W2OsB in Pnma / r2SCAN / density 18.33 g/cm^3 / energy above the convex hull of competing phases 101 meV/atom / crystal binding energy relative to isolated atoms 7.67 eV/atom / D(EF) 0.53 per eV per atom